At the DD-PBE0 on HSE06 geometries level, a complex of substitutional Au and a Mn interstitial defect in Si (charge -1, spin 5/2, about C3v symmetry) (remark: sensitive to the k-mesh) shows a net unpaired spin on all gold atoms combined of 0.07 electrons, a net unpaired spin on all manganese atoms combined of 3.76 electrons and a net unpaired spin on all silicon atoms combined of 1.17 electrons.